First-principles data

CoSi (space group No. 198), freestanding 1.35-nm-diameter nanowire oriented along the [110] direction, 84 atoms per repeat, as Co42Si42 by DFT-r2SCAN (remark: magnetic here, unlike the bulk, perhaps spuriously) -> Fermi-level DOS per atom 0.196 states/(eV atom)